NiCu3Ag (Cm) | DFT-LDA (remark: doubtful: it includes the strain energy of another functional's geometry) | energy of mixing ΔE$_{mix}$ (reference states: NiCu$_{4}$ and NiAg$_{4}$, both in space group I4/m) 55.24 meV/atom